Computed values

Within rev-vdW-DF2, Pd in place of one Co atom 4.1 Å below the Al/Co-terminated CoAl(110) surface (remark: this method missed its lab check on pure metals) is found to have an incorporation energy of Pd in place of Co with respect to crystalline Pd and ferromagnetic crystalline Co of -0.16 eV.
a polar o-phase (Pca21) Hf0.5Zr0.5O2 (001) film with 6 layers of metal ions and vacuum on both sides (polarization parallel to c, Hf and Zr on alternate planes, 1×2 cell, 2 × (OH⁻ added at the polarization's positive face, H⁺ added at its negative face), 2 Lu substituting Hf and 1 O vacancy per 53 Å² cell, dopants in the middle layers of the film) was studied in r2SCAN+rVV10 (remark: not checked against measurements; includes a rearrangement of a face), where its solution energy of lutetium for host + bixbyite Lu2O3 → Lu-doped host + monoclinic HfO2 equals -0.021 eV per Lu.
The Ga_Si–Al_Si complex in silicon-I (total magnetization (μB): 0 for q = 0, 1 for q = -1) was studied in DD-r2SCAN (remark: from an extrapolated curve; such barriers missed their lab check, and real ones can be far lower), where its E_b,n (classical, CC diagram, q = 0 before capture) equals 0.18 eV and its classical barrier for hole capture at charge state -1 (configuration-coordinate diagram) equals 0.19 eV.
Within r2SCAN on r2SCAN+rVV10 geometries, an N atom (in C6H18N3Zr; bonded to 2 H and Zr; accepting an H bond from N) of the adsorbed product of the step N-Zr(NEtMe)3* + NH3 → N-Zr(NH2)(NEtMe)2* + HNEtMe (earlier: Zr(NEtMe)4 binds at N-H and loses NEtMe as HNEtMe) on (0001) surface of β-Si3N4 with NH2 and NH coverages of 6.0 and 6.0 nm⁻² (coverage = 0.67/nm2) (remark: the product may have lower forms) is found to have a Bader atomic charge q(N) in the electronic ground state of -1.42 e, a net Bader charge of the core-ionized nitrogen atom, core-hole charge included of -1.26 e and a ΔN_Bader of the adsorbate (core-hole state minus ground state, overestimates charge transfer) of 0.17.
the aqueous cleavage of the Ti-N bond of Ti(NH2)3-NHTi(NH2)3 (a cluster model of a nitrogen-rich nitride of Ti) by HF with H3O⁺ (3 extra explicit H2O, [preassociated etchant] = 1 M, via initial coordination of the entering group to the metal) was studied in ωB97M-V/C-PCM//B3LYP-D4 (remark: this method missed its lab check; includes the metal's uptake of water; the metal may hold too few waters; forms with a further bridge, which can be much lower, were left out), where its Gibbs free energy of the intermediate (bond intact, new non-water ligand on the metal) relative to the separated reactants at 25 °C equals -576.1 kJ/mol and its relative free energy of TS2 at 25 °C (Ti-N cleavage, separated reactants taken as zero) equals -524.5 kJ/mol.
the elementary step RuF5* → RuF4* + F* on O-covered Ru(0001) with 9.8 preadsorbed O atoms per nm² (slab area 1.02 × 10⁻¹⁴ cm² per cell) was studied in harmonic transition-state theory on rev-vdW-DF2 (remark: this method missed its lab check on clean surfaces' barriers; may be too fast, as any rise to the separated fragments isn't counted), where its log10 k_f(200 °C) in s⁻¹ equals 2.9, its log10 k_f(300 °C) in s⁻¹ equals 4.6, its log10 k_f(400 °C) in s⁻¹ equals 5.7 and its log10 of the reactive sticking coefficient at 300 °C, neglecting site blocking by the layer equals 0.0.
A Ga atom (bonded to 4 O at 1.82 to 1.93 Å; 2.8 Å from the defect's centre; 0.8 Å into the amorphous InGaZn4O7 from the interface) at an O vacancy (charge +2; 0.6 Å into the amorphous InGaZn4O7 from the interface) in a stack of HfO2 on InGaZn4O7 (both amorphous) was studied in PBEsol ΔSCF on HSE06 geometries (remark: atoms' shifts narrowly missed their lab check; one small model of the interface; includes a wider rearrangement of the stack), where its Ga 2p XPS peak shift toward higher binding energy from the average position inside the amorphous InGaZn4O7 before the defect is introduced equals -0.06 eV, its Ga 2p initial-state shift with respect to the average binding energy in the interior of the amorphous InGaZn4O7 without the defect equals 0.00 eV and its final-state term in ΔE_B(Ga 2p), taking the interior mean of the defect-free amorphous InGaZn4O7 as zero equals -0.06 eV.
the reaction Co(acac)2(g) + 2 SiH3N(CH3)2(g) → CoSi2(s) + 6/5 CH2CCCCH2(g) + 2 CH3NCH2(g) + 4 CO(g) + 43/5 H2(g) (acac: acetylacetonate) was studied in r2SCAN+rVV10//rev-vdW-DF2 (remark: this method missed its lab check, putting depositions too far uphill), where its ΔE_elec of reaction equals 13.71 eV, its reaction free energy at 200 °C with each gas at 1 bar equals 3.43 eV, its reaction free energy at 300 °C with each gas at 1 bar equals 1.67 eV and its reaction free energy at 400 °C with each gas at 1 bar equals -0.11 eV.
Within transition-state theory with Eckart tunneling on r2SCAN-D4//ωB97X-D3(BJ), the gas-phase ligand exchange MoH2(EtCp)2 + AlH3 → MoH3(EtCp) + AlH2(EtCp) (remark: not checked against measurements; in ωB97M-V at 300 °C it's limited by the products' separation, so only an upper bound; needs a change of spin, so may be far slower) is found to have a log10 of the triplet-channel high-pressure limiting rate coefficient in cm³ molecule⁻¹ s⁻¹ at 100 °C of -36.0, a log10 of the triplet-channel high-pressure limiting rate coefficient in cm³ molecule⁻¹ s⁻¹ at 200 °C of -29.3, a log10 of the triplet-channel high-pressure limiting rate coefficient in cm³ molecule⁻¹ s⁻¹ at 300 °C of -25.0 and a log10 of the triplet-channel high-pressure limiting rate coefficient in cm³ molecule⁻¹ s⁻¹ at 400 °C of -21.9.
Within harmonic transition-state theory on r2SCAN+rVV10//rev-vdW-DF2, the NiSi(010) surface step CH3C(CH3)N(ad) → CH3C(CH2)N(ad) + H(ad) (Ni/Si-terminated, cell edges b < a < c) (remark: the same calculation in rev-vdW-DF2 missed its lab check on barriers) is found to have a log10 k_f(200 °C) in s⁻¹ of 5.1, a log10 k_f(300 °C) in s⁻¹ of 6.2, a log10 k_f(400 °C) in s⁻¹ of 7.1 and a log10(k_rev/s⁻¹) at 300 °C, per site at unit coverages of 4.2.
the reaction SiH3N(CH3)2* → N(CH3)2* + SiH3* on Si-terminated tetragonal MoSi2(112) precovered with 8.1 CO per nm² (1.24 nm² cell) was studied in harmonic transition-state theory on optB88-vdW//rev-vdW-DF2 (remark: the same calculation in rev-vdW-DF2 missed its lab check on clean surfaces' barriers; the surface itself rearranges; the layer rearranges into a lower form than its reference; the layer has a lower arrangement that the search missed; counts from the reactant's rearranged layer; the top may be too high, as its layer is in a higher form than the reactant's; may include a further rebuilding of the surface; may be too fast, as any rise to the separated fragments isn't counted), where its log10 k_f(200 °C) in s⁻¹ equals -18.9, its log10 k_f(300 °C) in s⁻¹ equals -13.9 and its log10 k_f(400 °C) in s⁻¹ equals -10.3.
Ga on Hf's site next to a vacancy of O in HfZrO4 [Pc] (polar orthorhombic phase, Hf and Zr in alternate (001) planes, charge 0, spin 1/2, on the O site with 2 Hf and 1 Zr at a mean 2.11 Å, about C1 symmetry, nucleus: O with 1 Ga at 2.06 Å, 2 Zr at 2.14 to 2.28 Å and 1 Hf at 2.21 Å, 2.06 Å from the atom with the most spin) was studied in HSE06 (remark: this charge is never the stable one), where its smallest-magnitude principal value of the ¹⁷O hyperfine tensor equals -38.6 MHz, its intermediate-magnitude principal value of the ¹⁷O hyperfine tensor equals -38.7 MHz, its ¹⁷O principal hyperfine coupling constant (largest in magnitude) equals -57.3 MHz and its core-polarisation term of the isotropic ¹⁷O HFCC equals 4.54 MHz.
Within r²SCAN, a Zn atom (bonded to 4 O; 2.52 Å from the defect) at an O vacancy with one H 2.2 Å away (charge -1; as H on metal; the missing O was bonded to 2 Ga and 1 Zn; the metals nearest to the vacant site are Ga at 1.6 Å, Ga at 1.6 Å, Zn at 2.1 Å, Ga at 3.2 Å and Zn at 3.4 Å) in amorphous InGaZnO4 (cooled at 3 K/ps) (remark: not checked against measurements; a learned potential made the glass; metals trap two of the electrons, and in HSE06 such forms are almost never as stable as charge +1; without the cell's charged background, about 0.2 eV higher per unit of positive charge; with the core hole its sign may differ) is found to have a ΔE_B(Zn 1s, initial state) with respect to the pristine-film Zn average of 0.19 eV and an initial-state zinc 1s core-electron binding energy minus that of the same atom without the defect of -0.12 eV.
Within PBEsol on r2SCAN geometries, Au_C in tungsten semicarbide [P-31m, #162] (lowest-energy inequivalent site) (remark: not checked against measurements) is found to have a heat of solution of gold (references: bulk Au, diamond-phase carbon) of 6.12 eV.
Within r2SCAN+rVV10//rev-vdW-DF2, CH3CH2I* dissociation to CH2CH2I* + H* on PF3/Rh(111) with 3.0 PF3 species/nm² (slab area 1.01 × 10⁻¹⁴ cm² per cell) (remark: the same calculation in rev-vdW-DF2 missed its lab check on clean surfaces' barriers; an adsorbed state may be short-lived; the slab's lower magnetic state isn't used; further bonds break past the saddle) is found to have an E_TS − E(separately adsorbed products) of 0.61 eV.
The Y_Al–Be_Al complex in wurtzite aluminum nitride (charge -1, atom: Be with 4 N at 1.74 to 2.03 Å, part of the defect) was studied in r2SCAN ΔSCF (remark: such values missed their lab check, which had only other elements; functionals differ on Be's initial-state shifts), where its initial-state term of ΔE_B(Be 1s) (reference: Be on the Al site, defect charge -1) equals -0.10 eV and its final-state contribution to the Be 1s core-level shift relative to Be on the Al site in charge state -1 equals 0.06 eV.